Calculations on O vacancy decorated with 2 F atoms near the amorphous HfO₂/amorphous SiO₂ interface (in the amorphous SiO₂, 0.8 Å away from interface 1) with hybrid DFT (HSE06) (remark: one site in one model; shallow levels aren't counted) yield a q for E_VBM ≤ EF ≤ E_CBM in a-HfO₂ of 0.00 e.